First-principles data

We ran HSE06 on a Sr self-interstitial (Srᵢ) in Ruddlesden–Popper Sr₃Ti₂O₇ (remark: further charges may be stable) and found that its (+2/+1) CTL above the VBM is 3.46 eV, its (+2/+1) CTL below the CBM is 0.00 eV, its (+1/0) CTL above the VBM is 3.46 eV and its donor ionization energy (+1/0) is 0.00 eV.

We ran r2SCAN on a (101)-oriented surface of FeN₂ (space group Pnnm, #58) (outermost layer N, subsurface Fe) and found that its local moment on the iron atoms nearest the surface is 2.80 μB.

When PaHSeBr (space group R3m, #160) is calculated with r2SCAN+rVV10, the E_exfol is 18.4 meV Å⁻², the E_exf is 61 meV per atom, the N(EF) of the monolayer is 0.45 per eV per atom and the vacuum level shift ΔE_vac across the layer is 1.10 eV.

When the random-alloy phase of SiₓNb₁₋ₓC (x = 0.933) (space group F4̄3m, #216) is calculated with r2SCAN, the mean separation between nearest-neighbor silicon and carbon atoms is 1.89 Å and the mean separation between nearest-neighbor niobium and carbon atoms is 2.08 Å.

When O-site N (N_O) in SrGa₂O₄ (space group P2₁/c, #14) (4e (0.45, 0.14, 0.47)) is calculated with r2SCAN with HSE06 band edges, the ZPL energy for hole capture by the -1 charge state is 2.98 eV, the Franck–Condon relaxation energy on hole trapping by the -1 charge state is 1.62 eV, the average vibrational quantum for hole capture by a center of charge -1 is 40 meV, the lower bound to the Huang-Rhys S factor for hole capture at a centre in charge state -1 is 40.2, the classical barrier ΔEb for non-radiative hole capture in the -1 charge state is 0.28 eV and the peak emission energy Eem for hole capture at charge -1 (if radiative) is 1.36 eV.

When H in an interstitial position (Hᵢ) in ordered Ge₀.₃₁₂₅Si₀.₆₈₇₅ (space group P1, #1) is calculated with r2SCAN with HSE06 band edges, the ZPL energy for hole capture by the 0 charge state is 0.76 eV, the Franck–Condon relaxation energy on hole trapping by the 0 charge state is 0.03 eV, the peak emission energy Eem for hole capture at charge 0 (if radiative) is 0.73 eV and the luminescence band width at 300 K for capture of a hole by the defect with charge 0 is 0.09 eV.

When a (010)-oriented surface of monoclinic PdBi₂ (outermost layer a half layer of PdBi₂, subsurface PdBi₂) is calculated with r2SCAN, the direction-averaged surface stress (tensile positive) is 0.7 N/m.

We ran HSE06 on a (100)-oriented surface of CdSb-type ZnAs (outermost layer As, subsurface Zn, from the bulk band edges) and found that its ionisation energy is 5.19 eV.

We ran r2SCAN with HSE06 band edges on Sr-site Li (Li_Sr) in Sr₆ZrO₈ (space group Fm3̄m, #225) and found that its acceptor ionization energy (0/-1) is 1.17 eV and its (0/-1) CTL below the CBM is 4.13 eV.

We ran r2SCAN with HSE06 band edges on N vacancy in CaMg2N2 (space group P-3m1) and found that its FWHM at 300 K of the luminescence from electron capture by a centre of charge +2 is 0.49 eV.

We ran r2SCAN on a (001)-oriented surface of Ca₂PO₃N (space group Pnma, #62) (outermost layer Ca, subsurface 2 O, from the bulk band edges) and found that its CBM depth below vacuum is -0.79 eV.

We ran r2SCAN with HSE06 band edges on O-site N (N_O) in brownmillerite Sr₂In₂O₅ (space group Ima2, #46) (4b (0.25 0.62 0.39), allowed μi giving the lowest defect E_form) and found that its defect formation energy at mid-gap is 2.43 eV.

When the (01-1) surface of C18H10Cl8CuF4N2S2 (space group P-1) (ending in H over Cl, from the bulk band edges) is calculated with HSE06, the CBM depth below vacuum is 3.51 eV.

When Se-site N (N_Se) in Ag₂In₂SeS₃ (space group C2, #5) is calculated with r2SCAN+rVV10 with HSE06 band edges, the unpaired-spin count for q = 0 is 1 and the unpaired-spin count for q = -1 is 0.00.

When O in an interstitial position paired with O in an interstitial position (Oᵢ–Oᵢ) in β-Si₃N₄ is calculated with r2SCAN (remark: O_i–O_i(-4) may not be converged; O_i–O_i can rearrange into a lower defect; the host may rearrange around O_i(-2)), the binding energy of the complex ((Oᵢ–Oᵢ)⁻⁴ formed from Oᵢ⁻² + Oᵢ⁻², energy cost of separating the pair) is -1.34 eV.

We ran r2SCAN on a (011̄2)-oriented surface of Pd₃Tl₂S₂ (space group R3̄m, #166) (outermost layer PdTl₂, subsurface S) and found that its WF is 3.88 eV.

When a (101)-oriented surface of MgNbRu₂ (space group P4/mmm, #123) (outermost layer Ru, subsurface Nb) is calculated with r2SCAN, the WF is 4.17 eV.

We ran r2SCAN with HSE06 band edges on O on P's site in SrP2 (space group P21/c) (site 4e at 0.29 0.63 0.93, in the growth that favours it most) (remark: further charges may be stable) and found that its defect formation energy at mid-gap is 1.84 eV.

We ran r2SCAN+rVV10 on the (0001) surface of In2TeSe (space group P-6m2) (ending in Te over In, from the bulk band edges) and found that its CBM depth below vacuum is 4.69 eV.

We ran r2SCAN+U on a (101̄)-oriented surface of BaV₄O₉ (space group P2/c, #13) (outermost layer O, subsurface O) and found that its local moment on the vanadium atoms nearest the surface is 0.69 μB.

We ran r2SCAN with HSE06 band edges on a Tb self-interstitial (Tbᵢ) in zircon-type TbPO₄ (at the chemical potential limit most favorable to the defect) (remark: further charges may be stable) and found that its defect formation energy at the valence band maximum (q = -3) is 25.86 eV.

We ran HSE06 on a (101̄2)-oriented surface of BaZnMo₂O₈ (space group P3̄m1, #164) (outermost layer a half layer of O, subsurface a half layer of O and MoO₂, from the bulk band edges) and found that its CBM depth below vacuum is 2.84 eV.

When a (100)-oriented surface of Ca₃Au (space group Pnma, #62) (outermost layer 2 Ca, subsurface Au) is calculated with r2SCAN, the WF is 2.76 eV.

When O-site N paired with H in an interstitial position (N_O–Hᵢ) in monoclinic ZrO₂ is calculated with HSE06 (remark: N_O–H_i(+5) may not be converged), the total magnetisation (charge state +5) is 1 μB.